bilayer of α-In2Se3-type Al2Se3 (fourfold side down) on α-In2Se3-type Al2Se3 (fourfold side up) in AcBbA CbBaC stacking, sites lettered from the bottom, anions in capitals by HSE06 on r2SCAN+rVV10 geometries (remark: not checked against measurements) → valence band edge relative to the vacuum level above the top surface (at 0.24 of the distance from Γ to M) -7.108 eV, contribution of layer 1 from the bottom to the valence band maximum 50 %, contribution of layer 2 from the bottom to the valence band maximum 50 %, E_CBM(M) − E_vac (top side) -4.805 eV, layer-projected weight of the conduction band minimum (CBM) on layer 1 from the bottom 50 %, layer-projected weight of the conduction band minimum (CBM) on layer 2 from the bottom 50 %
zircon-type ZrSiO4, V_O-La_Zr, charge 0, spin 1/2, about Cs symmetry, nucleus: Zr with 8 O at 2.10 to 2.28 Å, 3.64 Å from the atom with the most spin by PBEsol on HSE06 geometries (remark: this charge is never the stable one; the isotropic part is numerically unsure by about 3 MHz; the isotropic part lacks core polarization) → a_iso(⁹¹Zr) -17.0 MHz
Sr5Hf4O13 in the Ruddlesden-Popper structure, stress-free by HSE06 on r2SCAN+rVV10 geometries (remark: not checked against measurements) → energy referenced to 4 perovskite SrHfO3 + 1 NaCl-type SrO 43.6 meV per formula unit
the gas-phase silylation Cu(iPr-amd) + SiHCl3 → Cu(SiCl3) + HiPr-amd, HiPr-amd: N,N'-diisopropylacetamidine, iPr-amd: N,N'-diisopropylacetamidinate by ωB97M-V//ωB97X-D3(BJ) → κ_Eck at 100 °C for the highest-lying TS 1, κ_Eck at 200 °C for the highest-lying TS 1, κ_Eck at 300 °C for the highest-lying TS 1, κ_Eck at 400 °C for the highest-lying TS 1